DFT results

* Y$_2$MnGa$_3$ intermetallic (#194), (10$\bar{1}$0) facet, 14.3 Å thick: DFT (r2SCAN) magnetic moment 0.60 Bohr magnetons per atom
* cesium barium tin telluride (Cs$_2$BaSn$_2$Te$_4$) (#12), neutral missing cesium atom (VCs), 27-atom supercell, referenced to the pure elements: r2SCAN+rVV10 ΔE$_f$ 2.93 eV
* indium gallium aluminum arsenide (In$_4$GaAl$_2$As$_7$) (#160), neutral arsenic-on-indium antisite (AsIn) (site 2 of 4), 42-atom supercell, referenced to the pure elements: MACE-MPA-0 (machine-learned potential) ΔE$_f$ 1.36 eV
* InGa$_5$Sb$_3$As$_3$ (#25): DFT-PBEsol mean atomic volume 26.4 Å³/atom
* zirconium tantalum silicide (ZrTa$_2$Si$_2$) (#127): DFT-PBEsol K$_0$ 194 GPa
* copper molybdenum selenide (Cu$_2$MoSe$_4$) (#121), free-standing 2D crystal, 1-layer: hybrid DFT (HSE06) electron affinity (EA) 4.16 eV
* Zr$_2$TiAl$_3$ intermetallic (#194), neutral zirconium-on-titanium antisite (ZrTi), cell size N$_{atoms}$ = 36: BEEF-vdW mean density of states in a window of roughly ±0.4 eV centred on E$_F$ 0.939 states/eV per atom
* YbPt2B (P6222), (11-20) surface, 3.6 Å film: DFT (r2SCAN) surface energy 1.59 J m⁻²
* Ta$_7$W intermetallic (#115): PET-OMAD-S (machine-learned potential) K$_0$ 196 GPa
* Sr$_3$EuMg$_4$Bi$_8$ intermetallic (#38): DFT (r2SCAN) calculated band-gap energy 0.00 eV
* TaIr intermetallic (#51), scandium substitutional on tantalum (ScTa) (site 2 of 2), sublattice concentration 1/12: hybrid DFT (HSE06) ΔE$_{sub}$ -0.24 eV
* cadmium mercury zinc sulfide (Cd$_3$HgZn$_6$S$_{10}$) (#6): SevenNet-l3i5 (machine-learned potential) mixing energy relative to Hg$_2$Zn$_3$S$_5$ and Cd$_2$Zn$_3$S$_5$ in the R3m structure 0.388 meV per atom
* Sc$_6$S$_2$Se (#12): DFT-PBEsol mean density of states in a window of roughly ±0.4 eV centred on E$_F$ 0.971 states/eV per atom
* Hf$_5$In$_3$ intermetallic, (110) slab, approx. thickness: 11 Å, orientation: {100} (parent cubic basis): hybrid DFT (HSE06) mean density of states in a window of roughly ±0.2 eV centred on E$_F$ 0.716 states/eV per atom
* H$_2$Ti$_6$O$_{13}$ (#12), neutral missing titanium atom (VTi) (site 3 of 3), 42-atom supercell, referenced to the pure elements: MS1 (remark: doubtful: it includes the strain energy of another functional's geometry) ΔE$_f$ 12.97 eV
* (001)-oriented K2NiF4-type Sr$_2$VO$_4$ surface, 12.6 Å thick: DFT-PBEsol E$_{vac}$ − E$_F$ 1.82 eV
* L12 TiRh$_3$, iron substitutional on titanium (FeTi), sublattice concentration 1/8: PET-OMat-S (machine-learned potential) ΔE$_{sub}$ 2.66 eV
* Ba$_2$Pt$_2$In intermetallic (#15), (100) facet, 10.1 Å thick: MACE-MPA-0 (machine-learned potential) surface energy 0.44 J m⁻²
* silver copper indium telluride (AgCuIn$_2$Te$_4$) (#121): hybrid DFT (HSE06) calculated minimum direct band gap 0.703 eV
* yttrium bismuth telluride (Y$_2$BiTe) (#166): DFT (r2SCAN) lattice parameter a 4.426 angstrom, c-axis length 21.57 angstrom, density 7.003 g/cm3, average nearest-neighbor distance 3.117 angstrom, minimum nearest-neighbour distance 3.110 angstrom
* Pd7SnP2 (Fmmm), Pt substituting for Pd (12-fold site), 1 in 21: SevenNet-l3i5 (machine-learned potential) ΔE$_{sub}$ 0.19 eV
* palladium zirconium molybdenum selenide (PdZrMoSe$_6$) (#8), neutral palladium self-interstitial (Pd$_\text{i}$), cell size N$_{atoms}$ = 27: rVV10 mean density of states in a window of roughly ±0.4 eV centred on E$_F$ 0.378 states/eV per atom
* InAl$_5$As$_2$Sb$_4$ (#156), tin substitutional on antimony (SnSb) (site 3 of 4), sublattice concentration 1/12: DFT (r2SCAN) lattice parameter a 4.274 angstrom, c-axis length 21.25 angstrom, ⟨d$_{NN}$⟩ (dopant site, 4-fold coordination) 2.626 angstrom, volume change per atom -0.174 %
* Ga2TeS, Si substituting for Ga (next to 1 Ga, 1 S and 2 Te) in a sheet, 1 in 16: DFT (LDA) (remark: doubtful) E$_{vac}$ − E$_F$ 3.80 eV
* RhIn4 (P4/mmm): DFT (r2SCAN) ΔE$_f$ -0.25 eV/atom
* barium calcium telluride (Ba$_3$CaTe$_4$) (#65): HLE17 (remark: doubtful) electron effective mass 0.48 m0
* Ba$_2$Cd intermetallic (#139): MACE-MPA-0 (machine-learned potential) ΔE$_f$ -0.24 eV/atom
* Cs2PoAt6 (Fm-3m), Al substituting for Po, 1 in 4: r2SCAN+D3(BJ) calculated largest eigenvalue gap in the neighborhood of the Fermi level 0.963 eV, calculated electronic gap between occupied and empty levels 0.000 eV
* molybdenum vanadium tin sulfide (Mo$_2$VSnS$_8$) (#156), indium substitutional on molybdenum (In$_\text{Mo}$) (site 1 of 2), sublattice concentration 1/6: SOGGA (remark: doubtful) total spin moment m$_s$ of the cell 2.208 μB
* Li$_2$Ba$_2$SbBi (#187): hybrid DFT (HSE06) mean atomic volume 32.6 Å³/atom
* Ti$_2$Ni intermetallic (#139), (100) facet, 13.4 Å thick: hybrid DFT (HSE06) E$_{vac}$ − E$_F$ 3.52 eV
* monoclinic Sb₂SSeTe (Cm, monoclinic), 2D slab, 1L: HSE06+D3 calculated band-gap energy 0.96 eV